compound, case, functional, remark, result
phenol adsorbed on amorphous Al2O3 with 7.2 OH per nm², associative (non-dissociative) adsorption at 0.90 nm⁻², RPBE-D3//r²SCAN+rVV10, "not checked against measurements; one small patch, and a learned potential made the glass; the surface is metastable, as it has a lower form", adsorption energy (negative if bound) -1.14 eV
CO2 on CO-precovered Mo(110) (7.1 CO/nm²), surface cell area 1.12 nm², r²SCAN+rVV10//rev-vdW-DF2, the same calculation in rev-vdW-DF2 missed its lab check on clean surfaces, adsorption energy (negative if bound) -1.21 eV; change in adsorption energy from the clean surface (positive if weaker) 0.57 eV
"AlMe2Cl adsorbed on TiN(111), with a full layer of NH in the places of the next N", "coverage 1.08 per nm², intact", r²SCAN+rVV10, "not checked against measurements; an idealized termination; counts from the monomer, though the vapour can be largely dimers; a bond of the surface opens", adsorption energy (negative if bound) -1.50 eV
"atomic H adsorbed on GaAs(110), with one OH on each top Ga and one H on each top As", θ = 0.74 nm⁻², RPBE-D3//r²SCAN+rVV10, "not checked against measurements; the surface is metastable, as it has a lower form; at best metastable, as a reacted form is lower in r2SCAN+rVV10; a bond of the surface opens", adsorption energy (negative if bound) -0.73 eV; adsorption energy (against half a free H2 molecule) 1.56 eV
"Pt(MeCp)Me3 adsorbed on Si(110), with one H on each top Si atom", "coverage 0.80 per nm², intact", ωB97M-V//r²SCAN+rVV10, not checked against measurements, adsorption energy (negative if bound) -0.59 eV
BuSH adsorbed on bare monoclinic WO3(001), associative (non-dissociative) adsorption at 0.92 nm⁻², rev-vdW-DF2//r²SCAN+rVV10, not checked against measurements, adsorption energy (negative if bound) -1.07 eV
RuCp2 adsorbed on Ru/Si-terminated CsCl-type RuSi(110), -, RPBE//rev-vdW-DF2, the same calculation in rev-vdW-DF2 missed its lab check, "adsorption energy (negative if bound) 0.40 eV; formation energy (against Ru(s), CH4(g) and H2(g)) 13.40 eV"
AlHMe2 adsorbed on bare Ru(0001), associative (non-dissociative) adsorption at 0.99 nm⁻², vdW-DF2, "the same calculation in r2SCAN+rVV10 missed its lab check; counts from the monomer, though the vapour can be largely dimers; at best metastable, as a reacted form is lower in r2SCAN+rVV10", adsorption energy (negative if bound) -1.81 eV